First-principles data

Compound	System	Functional	Remark	Result
amorphous InGaZnO4 with a low mass density of 5.53 g cm⁻³	O atom (bonded to 2 In and 1 Ga; to 2 In and 2 Ga without the defect; 2.53 Å from the defect) at an O vacancy (charge +2; the missing O was bonded to 1 In and 2 Ga; nearest metals In at 2.1 Å, Ga at 2.6 Å, Ga at 2.6 Å, In at 3.3 Å and Zn at 3.4 Å)	DFT-r2SCAN	such values missed their lab check; a learned potential made the glass	C_Q (e²qQ/h) of ¹⁷O 5.44 MHz; η (EFG) 0.74
amorphous In-Ga-Zn-O (In:Ga:Zn = 2:1:2)	O atom (bonded to 2 In, 1 Ga and 1 Zn at 2.03 to 2.18 Å), quenched sample no. 1, free of defects	DFT-r2SCAN	such values missed their lab check; a learned potential made the glass	C_Q (e²qQ/h) of ¹⁷O -2.93 MHz; η (EFG) 0.61
a-InZnO (In:Zn = 1:5)	O atom (bonded to 2 In and 2 Zn; 3.83 Å from the defect) at an O vacancy holding two H (charge +2; as one H on metal and a hydroxyl; the missing O was bonded to 3 In; nearest metals In at 2.1 Å, In at 2.2 Å, In at 2.9 Å, Zn at 3.5 Å and In at 3.6 Å)	DFT-r2SCAN	such values missed their lab check; a learned potential made the glass; the sign means little, as η is near 1	C_Q (e²qQ/h) of ¹⁷O -3.24 MHz; η (EFG) 0.90
amorphous In2O3	O atom (bonded to 4 In at 2.13 to 2.28 Å), defect-free, quenched sample 2	DFT-r2SCAN	such values missed their lab check; a learned potential made the glass	C_Q (e²qQ/h) of ¹⁷O -1.50 MHz; η (EFG) 0.69
amorphous In-Ga-Zn oxide (In:Ga:Zn = 2:3:1)	O atom (bonded to 1 In, 1 Ga and 1 Zn; 3.93 Å from the defect) at an O vacancy holding two H (charge +2; as one H on metal and a hydroxyl; the missing O was bonded to 1 In and 2 Ga; nearest metals Ga at 2.0 Å, In at 2.0 Å, Ga at 2.5 Å, Zn at 3.5 Å and Ga at 3.5 Å)	DFT-r2SCAN	such values missed their lab check; a learned potential made the glass	C_Q (e²qQ/h) of ¹⁷O 5.94 MHz; η (EFG) 0.13
amorphous In-Ga-Zn-O (In:Ga:Zn = 1:3:2)	O atom (bonded to 1 In, 1 Ga and 1 Zn; 2.45 Å from the defect) at interstitial H (charge -1; as H on metal; nearest metals Zn at 1.6 Å, In at 2.1 Å, Ga at 2.4 Å, Ga at 3.1 Å and Ga at 3.2 Å)	LAK on r²SCAN geometries	such values missed their lab check; a learned potential made the glass; usually not the lowest form at this charge; includes a lasting rearrangement of the glass	C_Q (e²qQ/h) of ¹⁷O 5.50 MHz
Ga2O3 (amorphous)	O atom (bonded to 4 Ga; 3.21 Å from the defect) at interstitial H (charge -1; as a hydroxyl; nearest metals Ga at 2.0 Å, Ga at 2.5 Å, Ga at 2.5 Å, Ga at 3.1 Å and Ga at 3.7 Å)	LAK on r²SCAN geometries	such values missed their lab check; a learned potential made the glass; metals trap two of the electrons, and in HSE06 such forms are almost never as stable as charge +1	C_Q (e²qQ/h) of ¹⁷O -3.22 MHz
amorphous In-Ga oxide (In:Ga = 1:5)	O atom (bonded to 3 Ga at 1.80 to 1.95 Å), defect-free, quenched sample 2	r²SCAN with semicore states	such values missed their lab check; a learned potential made the glass	C_Q (e²qQ/h) of ¹⁷O 4.81 MHz
amorphous In-Ga-Zn-O (In:Ga:Zn = 1:2:1)	O atom (bonded to 1 In, 2 Ga and 1 Zn; 3.89 Å from the defect) at interstitial H (charge -1; as a hydroxyl; nearest metals Ga at 2.3 Å, In at 2.4 Å, Ga at 2.6 Å, Zn at 2.6 Å and In at 2.6 Å)	HSE06 on r²SCAN geometries	such values missed their lab check; a learned potential made the glass; metals trap two of the electrons, and in HSE06 such forms are almost never as stable as charge +1; includes a lasting rearrangement of the glass	C_Q (e²qQ/h) of ¹⁷O -1.80 MHz
a-InZnO (In:Zn = 1:3)	O atom (bonded to 1 In and 3 Zn; 3.37 Å from the defect) at an O vacancy (charge +2; the missing O was bonded to 3 In and 1 Zn; nearest metals In at 2.0 Å, In at 2.2 Å, In at 2.6 Å, Zn at 2.8 Å and Zn at 2.9 Å)	DFT-r2SCAN	such values missed their lab check; a learned potential made the glass; includes a lasting rearrangement of the glass; the sign means little, as η is near 1	C_Q (e²qQ/h) of ¹⁷O -3.89 MHz; η (EFG) 0.96
amorphous In-Ga-Zn-O (In:Ga:Zn = 4:1:1)	O atom (bonded to 4 In at 2.06 to 2.24 Å), quenched sample no. 1, free of defects	DFT-r2SCAN	such values missed their lab check; a learned potential made the glass	C_Q (e²qQ/h) of ¹⁷O 2.08 MHz; η (EFG) 0.88
amorphous In-Ga-Zn oxide (In:Ga:Zn = 4:2:3)	O atom (bonded to 2 In and 1 Ga; 3.00 Å from the defect) at interstitial H (charge +1; as a hydroxyl; nearest metals In at 2.7 Å, Ga at 2.7 Å, In at 2.8 Å, In at 2.8 Å and Ga at 3.2 Å)	DFT-r2SCAN	such values missed their lab check; a learned potential made the glass	C_Q (e²qQ/h) of ¹⁷O 4.62 MHz; η (EFG) 0.37
amorphous In-Ga oxide (In:Ga = 1:2)	O atom (bonded to 3 In and 1 Ga; 3.87 Å from the defect) at an O vacancy holding one H (charge +1; as H on metal; the missing O was bonded to 1 In and 3 Ga; nearest metals Ga at 2.1 Å, Ga at 2.1 Å, In at 2.2 Å, Ga at 2.4 Å and Ga at 3.2 Å)	DFT-r2SCAN	such values missed their lab check; a learned potential made the glass	C_Q (e²qQ/h) of ¹⁷O 1.90 MHz; η (EFG) 0.16
amorphous In-Zn oxide (In:Zn = 1:2)	O atom (bonded to 1 In and 3 Zn; 2.83 Å from the defect) at an O vacancy holding one H (charge +1; as H on metal; the missing O was bonded to 2 In and 2 Zn; nearest metals Zn at 2.0 Å, Zn at 2.1 Å, In at 2.1 Å, In at 2.4 Å and Zn at 3.4 Å)	DFT-r2SCAN	such values missed their lab check; a learned potential made the glass	C_Q (e²qQ/h) of ¹⁷O -4.19 MHz; η (EFG) 0.69
amorphous In-Ga-Zn-O (In:Ga:Zn = 5:1:3)	O atom (bonded to 3 In and 1 Zn at 1.95 to 2.24 Å), quenched sample no. 3, free of defects	LAK on r²SCAN geometries	such values missed their lab check; a learned potential made the glass	C_Q (e²qQ/h) of ¹⁷O 3.42 MHz
a-InGaO (In:Ga = 3:1)	O atom (bonded to 3 In and 1 Ga; 2.69 Å from the defect) at an O vacancy holding one H (charge +1; as H on metal; the missing O was bonded to 1 In and 2 Ga; nearest metals Ga at 1.8 Å, Ga at 2.2 Å, In at 2.3 Å, In at 3.2 Å and Ga at 3.2 Å)	DFT-r2SCAN	such values missed their lab check; a learned potential made the glass	C_Q (e²qQ/h) of ¹⁷O -2.97 MHz; η (EFG) 0.46
amorphous In-Ga-Zn oxide (In:Ga:Zn = 1:1:2)	O atom (bonded to 2 In and 2 Zn; 2.62 Å from the defect) at an O vacancy holding two H (charge +2; as one H on metal and a hydroxyl; the missing O was bonded to 3 In and 1 Zn; nearest metals Zn at 1.9 Å, In at 2.0 Å, In at 2.3 Å, In at 2.9 Å and Zn at 3.7 Å)	DFT-r2SCAN	such values missed their lab check; a learned potential made the glass	C_Q (e²qQ/h) of ¹⁷O 2.73 MHz; η (EFG) 0.06
a-GaZnO (Ga:Zn = 1:2)	O atom (bonded to 4 Zn; 3.74 Å from the defect) at an O vacancy holding one H (charge +1; as H on metal; the missing O was bonded to 2 Ga and 1 Zn; nearest metals Ga at 1.7 Å, Zn at 2.9 Å, Ga at 3.0 Å, Zn at 3.4 Å and Zn at 3.4 Å)	LAK on r²SCAN geometries	such values missed their lab check; a learned potential made the glass	C_Q (e²qQ/h) of ¹⁷O 3.99 MHz
amorphous In-Ga-Zn-O (In:Ga:Zn = 2:1:3)	O atom (bonded to 2 In and 2 Zn; to 1 In and 3 Zn without the defect; 2.97 Å from the defect) at an O vacancy holding one H (charge -1; as H on metal; the missing O was bonded to 1 In and 2 Zn; nearest metals Zn at 1.9 Å, Zn at 2.2 Å, In at 2.4 Å, In at 2.8 Å and Zn at 3.1 Å)	LAK on r²SCAN geometries	such values missed their lab check; a learned potential made the glass; it may ionize in a larger cell; metals trap two of the electrons, and in HSE06 such forms are almost never as stable as charge +1; the sign means little, as η is near 1	C_Q (e²qQ/h) of ¹⁷O -1.67 MHz
amorphous In-Ga-Zn-O (In:Ga:Zn = 3:1:2)	O atom (bonded to 2 In and 1 Zn; 3.18 Å from the defect) at an O vacancy holding one H (charge +1; as H on metal; the missing O was bonded to 4 In; nearest metals In at 2.0 Å, In at 2.3 Å, In at 2.4 Å, In at 2.4 Å and In at 3.4 Å)	HSE06 on r²SCAN geometries	such values missed their lab check; a learned potential made the glass; the structure isn't a minimum in HSE06; includes a lasting rearrangement of the glass	C_Q (e²qQ/h) of ¹⁷O 5.10 MHz
amorphous In-Ga-Zn-O (In:Ga:Zn = 2:2:1)	O atom (bonded to 2 In and 2 Ga at 1.87 to 2.30 Å), quenched sample no. 5, free of defects	DFT-r2SCAN	such values missed their lab check; a learned potential made the glass	C_Q (e²qQ/h) of ¹⁷O -1.77 MHz; η (EFG) 0.75
amorphous In-Ga-Zn oxide (In:Ga:Zn = 1:3:6)	O atom (bonded to 1 Ga and 2 Zn; 3.97 Å from the defect) at interstitial H (charge -1; as H on metal; nearest metals Ga at 1.6 Å, Zn at 2.0 Å, Zn at 2.1 Å, Zn at 3.2 Å and Zn at 3.3 Å)	LAK on r²SCAN geometries	such values missed their lab check; a learned potential made the glass; usually not the lowest form at this charge	C_Q (e²qQ/h) of ¹⁷O 4.73 MHz
amorphous In-Ga-Zn oxide (In:Ga:Zn = 2:1:1)	O atom (bonded to 2 In and 2 Zn at 1.95 to 2.17 Å), defect-free, quenched sample 6	DFT-r2SCAN	such values missed their lab check; a learned potential made the glass	C_Q (e²qQ/h) of ¹⁷O -2.10 MHz; η (EFG) 0.55
a-InGaO (In:Ga = 1:1)	O atom (bonded to 3 In and 1 Ga; 2.71 Å from the defect) at an O vacancy holding one H (charge -1; as H on metal; the missing O was bonded to 3 In; nearest metals In at 1.7 Å, In at 1.9 Å, In at 2.4 Å, Ga at 3.4 Å and In at 3.4 Å)	LAK on r²SCAN geometries	such values missed their lab check; a learned potential made the glass; metals trap two of the electrons, and in HSE06 such forms are almost never as stable as charge +1	C_Q (e²qQ/h) of ¹⁷O -2.46 MHz
amorphous In-Ga-Zn-O (In:Ga:Zn = 3:2:1)	O atom (bonded to 1 In and 2 Ga; 3.94 Å from the defect) at an O vacancy holding one H (charge +1; as H on metal; the missing O was bonded to 2 In and 2 Ga; nearest metals Ga at 2.1 Å, In at 2.2 Å, In at 2.2 Å, Ga at 2.4 Å and In at 3.5 Å)	HSE06 on r²SCAN geometries	such values missed their lab check; a learned potential made the glass	C_Q (e²qQ/h) of ¹⁷O 3.10 MHz
a-GaZnO (Ga:Zn = 1:5)	O atom (bonded to 1 Ga and 2 Zn; 3.53 Å from the defect) at interstitial H (charge -1; as H on metal; nearest metals Zn at 1.6 Å, Zn at 1.8 Å, Zn at 2.6 Å, Ga at 2.9 Å and Zn at 3.2 Å)	DFT-r2SCAN	such values missed their lab check; a learned potential made the glass; usually not the lowest form at this charge	C_Q (e²qQ/h) of ¹⁷O 4.88 MHz; η (EFG) 0.73
a-InZnO (In:Zn = 1:1)	O atom (bonded to 3 In and 1 Zn at 1.95 to 2.16 Å), quenched sample no. 3, free of defects	DFT-r2SCAN	such values missed their lab check; a learned potential made the glass; the sign means little, as η is near 1	C_Q (e²qQ/h) of ¹⁷O 1.57 MHz; η (EFG) 0.92
amorphous In-Ga-Zn oxide (In:Ga:Zn = 3:1:1)	O atom (bonded to 2 In and 1 Ga; 3.51 Å from the defect) at interstitial H (charge +1; as a hydroxyl; nearest metals Zn at 2.5 Å, In at 2.7 Å, Zn at 2.7 Å, In at 2.8 Å and Zn at 2.8 Å)	LAK on r²SCAN geometries	such values missed their lab check; a learned potential made the glass	C_Q (e²qQ/h) of ¹⁷O 3.50 MHz